First-principles data

Within rev-vdW-DF2, the band of the scissor of GeH2 bonded to Ge and Si (mixed with the scissor of GeH2 bonded to Ge; one mode per cell) at the reacting site after the step Ge2H6(g) → Ge2H5* + H* (at neighbouring atoms of two dimers in one row (bare Si and bare Si)) on clean Si(001)-2×1 (2.4 nm² cell) (remark: not checked against measurements; the product may have lower forms) is found to have an infrared band strength per cell for out-of-plane polarisation of 34 km/mol.
The band of the C-C stretch of CH bonded to two C and Hf (the higher in wavenumber of 2 such; 2 modes per cell) at the reacting site after the step O-Hf(C5H5)(NMe2)2* → O-HfH(C5H5)(NMe2)* + MeN=CH2 (earlier: HfCp(NMe2)3 binds at O-H and loses NMe2 as HNMe2) on α-cristobalite SiO2(101) with 4.9 single silanols per nm² (1.6 nm² cell) was studied in DFT-PBEsol (remark: not checked against measurements; the product may have lower forms; rough, from few k-points), where its IR intensity per cell summed over both in-plane directions equals 1.0 km/mol.
Within r2SCAN+rVV10, the band of the antisymmetric deformation of GeH3 bonded to Si (2 modes per cell) at the reacting site after the step GeH4(g) → GeH3* + H* (at the two atoms of one dimer (bare Si and bare Si)) on clean Si0.25Ge0.75(001)-2×1 (in-plane cell area of 2.5 nm²) (remark: not checked against measurements; this method's intensities are noisy on Si and Ge, and weak ones by twofold or more; the product may have lower forms) is found to have an infrared band strength per cell for out-of-plane polarisation of 1.6 km/mol.
Within r2SCAN+rVV10, the band of the bend of OH bonded to two Hf (the lower in wavenumber of 2 such; 2 modes per cell) at the reacting site before the step O-H* + HfCl4 → O-HfCl3* + HCl on hydroxylated monoclinic HfO2(-111), with 2.3 terminal OH and 2.3 bridging OH per nm² (1.3 nm² cell) (remark: not checked against measurements) is found to have an infrared band strength per cell for out-of-plane polarisation of 60 km/mol.